Computed values

According to PBEsol, InPt$_2$U [I4/mmm, #139] (+3% (001) biaxial strain, out-of-plane dimension fixed) has an average nearest-neighbour interatomic distance of 2.976 Å, a shortest U–neighbor distance in the first coordination shell of 2.976 Å and a longest U–X distance (X = first-shell neighbor) of 2.976 Å.
At the PET-MAD-S 1.6 (machine-learned potential) level, BiKMg$_2$RbSb [Aem2, #39] shows a cell volume per atom of 33.7 Å³ per atom.
At the PBEsol level, In$_5$Te$_6$ [C2/m, #12] shows an a of 7.369 Å, a b-axis lattice constant of 12.80 Å, a c of 7.421 Å, a crystallographic density D$_x$ of 6.760 g/cc, an average nearest-neighbour interatomic distance of 2.987 Å and a conventional unit-cell parameter β of 109.9 deg.
At the HSE06 level, K2Ge2Br4ICl [Pm] (remark: doubtful) shows a conduction-band effective mass of 0.35 mₑ.
According to OFR2, Al$_2$CuHf$_2$Ni$_3$ [P3m1, #156] (under 9 GPa) has a DOS near E$_F$ (about ±0.2 eV) of 0.395 states/eV per atom.
According to HSE06, cadmium aluminate (CdAl$_2$O$_4$) [Imma, #74] (+1.5% biaxial strain parallel to (001)) has a cell volume per atom of 10.7 Å³ per atom.
According to PBEsol, MgCo6As4 [P-6m2] has a DOS near E$_F$ (about ±0.4 eV) of 0.674 states/eV per atom.
At the r2SCAN level, high-pressure clinoenstatite (magnesium metasilicate) (+1% biaxial strain parallel to (100)) shows a conduction-band effective mass of 0.42 mₑ.